Simulation summary

| Formula | Symmetry | Theory | Bulk modulus [GPa] |
|---|---|---|---|
| monoclinic Fe₆Ir₂RhAu₃ | C2/m, no. 12 | DFT (PBEsol) | 210 |